Sc$_{3}$MnB$_{7}$ in Cmcm / r²SCAN / log moment slope with log volume 2.72 / hydrostatic bulk modulus 195 GPa
ScPt2Ga in Cmcm / r²SCAN / mean interband ε2 from 800 to 2500 nm 24
Ba$_{6}$Pt$_{2}$AsI$_{3}$ in C2/m / r2SCAN+rVV10 / net magnetic moment 0.07 μB per atom
Pb$_{2}$GeI$_{6}$ in R-3m / r2SCAN+rVV10 / electron mass (in the ab plane) 0.28 m_e
BiHfTaO$_{6}$ in P-31c / r²SCAN / bulk modulus 149 GPa
Y$_{2}$MgS$_{4}$ in Cmc2$_{1}$ / r²SCAN / field gradient Vzz (Mg) -0.60 ×10²¹ V/m² / field gradient's asymmetry (Mg) 0.25 / quadrupole coupling size (Mg) 2.90 MHz / highest NQR line (Mg) 0.859 MHz
CaMgIr in P-62m / r²SCAN / mean Bader charge (Ca) 1.31 e / mean Bader charge (Mg) 1.46 e / mean Bader charge (Ir) -2.77 e
HoMnB$_{4}$ in Pbam / r²SCAN / nearest neighbours (B–B) 1.71 Å / nearest neighbours (Mn–B) 2.22 Å / nearest neighbours (Ho–B) 2.57 Å
Hg(ClO3)(OH) in Pbcm / r2SCAN+rVV10 / formation energy -0.38 eV per atom
Ba$_{2}$Zr$_{7}$O$_{16}$ in R-3 / r2SCAN shifted to the HSE06 gap / refractive index at 589 nm (across c) 2.08 / refractive index at 589 nm (along c) 2.14
skutterudite Co$_{2}$Ge$_{3}$Se$_{3}$ / r²SCAN / nearest neighbours (Co–Ge) 2.30 Å / nearest neighbours (Co–Se) 2.35 Å
MgCoF$_{6}$ in P-31c / r2SCAN+U / hole mass (in the ab plane) 5.3 m_e / hole mass (along c) 4.5 m_e